Calculated properties

According to HSE06, a pair made of Y substituting for Zr and Mg substituting for Zr in monoclinic zirconium dioxide (charge 0, spin 1/2, about C1 symmetry, nucleus: Y with 7 O at 2.17 to 2.40 Å, part of the defect, 3.23 Å from the atom with the most spin) (remark: the isotropic part lacks core polarization) has a smallest-magnitude principal component of A(⁸⁹Y) of -0.50 MHz, an yttrium-89 principal hyperfine coupling of intermediate magnitude of -0.65 MHz and a ⁸⁹Y hyperfine A-tensor eigenvalue of largest magnitude of -3.37 MHz.